Calculated properties

r²SCAN predicts that the point defect V_Pb^0 in Pb2CdTe3 (space group Immm, orthorhombic) (simulation box of 30 atoms) has an average outward relaxation of the first-neighbor shell around the defect of 0.038 Å and a maximum host-atom displacement of 0.405 Å.
r²SCAN predicts that the point defect W_Ru^0 in WRuCo2 (space group P4/mmm, tetragonal) (simulation box of 32 atoms) has an average outward relaxation of the first-neighbor shell around the defect of 0.015 Å and a maximum host-atom displacement of 0.051 Å.
r²SCAN gives a neutral Ta-on-Ni antisite in TaNi (space group P4/mmm) (32-atom cell) an average outward relaxation of the first-neighbor shell around the defect of 0.079 Å and a maximum host-atom displacement of 0.085 Å.
r²SCAN predicts that the point defect Ti_Ge^0 in Ti5Ge2Si (space group Fmmm, orthorhombic) (simulation box of 32 atoms) has an average outward relaxation of the first-neighbor shell around the defect of 0.027 Å and a maximum host-atom displacement of 0.068 Å.
r²SCAN gives the point defect V_Ge^0 (site 2 of 2) in Ba2CuGe3 (space group Fmmm, orthorhombic) (simulation box of 24 atoms) an average outward relaxation of the first-neighbor shell around the defect of 0.158 Å and a maximum host-atom displacement of 0.377 Å.
r2SCAN+D3(BJ) predicts that the point defect V_S^0 (site 2 of 4) in S (space group P2_12_12_1, orthorhombic) (simulation box of 32 atoms) has an average outward relaxation of the first-neighbor shell around the defect of -0.700 Å and a maximum host-atom displacement of 1.085 Å.
PBEsol gives a neutral O vacancy (site 3 of 4) in TiHf2NbO8 (space group P1) (36-atom cell) an average outward relaxation of the first-neighbor shell around the defect of -0.144 Å and a maximum host-atom displacement of 0.303 Å.
r²SCAN gives the point defect V_Pt^0 in Sc2PtSn (space group P2_1/m, monoclinic) (simulation box of 32 atoms) an average outward relaxation of the first-neighbor shell around the defect of 0.067 Å and a maximum host-atom displacement of 0.481 Å.
r²SCAN gives the point defect V_Ru^0 in RuIr3 (space group P4/mmm, tetragonal) (simulation box of 32 atoms) an average outward relaxation of the first-neighbor shell around the defect of -0.012 Å and a maximum host-atom displacement of 0.028 Å.
r²SCAN gives the point defect Ge_Si^0 in Ba2CuGeSi2 (space group Fmmm, orthorhombic) (simulation box of 24 atoms) an average outward relaxation of the first-neighbor shell around the defect of 0.054 Å and a maximum host-atom displacement of 0.077 Å.
r2SCAN+D3(BJ) predicts that the point defect V_Se^0 (site 6 of 8) in TaSn2PtSe8 (space group Pm, monoclinic) (simulation box of 36 atoms) has an average outward relaxation of the first-neighbor shell around the defect of 0.233 Å and a maximum host-atom displacement of 0.305 Å.
PBEsol predicts that the point defect V_C^0 in Hf4AuC2S (space group P-6m2, hexagonal) (simulation box of 32 atoms) has an average outward relaxation of the first-neighbor shell around the defect of 0.062 Å and a maximum host-atom displacement of 0.087 Å.